Simulation summary

Compound  Case  Theory  Remark  Result
bare amorphous HfO2  etch step *HfF3 + HF(g) → *HfF3-F + H (on 1 O) (HF splitting its H-F bond; once the site has reacted with 3 HF), 1.19 nm² cell  ωB97M-V//r2SCAN+rVV10  not checked against measurements; a higher saddle may lie on the way; a lower path may exist; one patch of a glass that a learned potential made  reaction barrier with respect to the adsorbed reactant 1.46 eV; energy of the TS referenced to the separated reactants 0.22 eV
H-covered Si(111) with one adatom bound to each topmost Si  etch step (*Si)GeBr3 + HCl(g) → *SiH + GeBr3Cl(g) (HCl breaking the last Ge-Si back bond), 1.15 nm² slab model  HSE06-D3(BJ)//r2SCAN+rVV10  r2SCAN+rVV10 missed its lab check on barriers  reaction barrier measured from the adsorbed initial state 2.64 eV; ΔE‡ measured from the separated reactants 2.37 eV; energy barrier for the back reaction from the adsorbed product complex 2.19 eV; overall Ea (max. rise from any state to a later one, incl. desorption) 2.64 eV